DFT results

Si migration along the Si⁰–Si³⁺–O path at the Si(110)/SiO₂ interface (model H, entry 17, Si–Si bond length 2.34 Å, Si–O–Si bond angle 129°) under -3.0% strain
functional: HSE06 (VASP, on relaxed structures, cutoff ev: 600, fock grid: Normal, force limit: 0.015)
reaction energy ΔE for the diffusion step: -0.330 eV

single O hop via Si⁰-Si²⁺-O (Si(001)/SiO₂ interface, model B, entry #30, r(Si-Si) = 2.37 Å, θ(Si-O-Si) = 143°, strain ε = +3.0%)
functional: HSE06 (CP2K, on a learned potential's structure)
reaction energy ΔE for the diffusion step: 5.62 eV

As migration along the Si¹⁺–Si²⁺–O path at the Si(110)/SiO₂ interface under -1.2% strain (model C, entry 38, Si–Si bond length 2.36 Å, Si–O–Si angle 139°)
functional: HSE06 (CP2K, on relaxed structures, mesh: 1, spin orbit: False)
reaction energy ΔE for the diffusion step: 0.610 eV